At the harmonic transition-state theory on rev-vdW-DF2 level, cyclo[CH(SiH)CHCHCHCH](ads) → C5H5(ads) + SiH(ads) over Ni/Si-terminated NiSi (111) (remark: this method missed its lab check on barriers) shows a log10 of the forward rate constant in s⁻¹ at 200 °C of 8.6, a log10 of the forward rate constant in s⁻¹ at 300 °C of 9.6, a log10 of the forward rate constant in s⁻¹ at 400 °C of 10.3 and a log10 of the reverse reaction rate per site in s⁻¹ at unit coverages and 300 °C of 0.9.
According to harmonic transition-state theory on r2SCAN+rVV10//rev-vdW-DF2, the reaction Ti(Cp)* + H* → Ti* + CpH* on N/Ti-terminated TiN(100) (remark: the same calculation in rev-vdW-DF2 missed its lab check on barriers; a lower minimum lies just before the saddle) has a 200 °C forward rate constant per site at unit coverages, log10(k/s⁻¹) of -15.2, a 300 °C forward rate constant per site at unit coverages, log10(k/s⁻¹) of -10.2 and a 400 °C forward rate constant per site at unit coverages, log10(k/s⁻¹) of -6.6.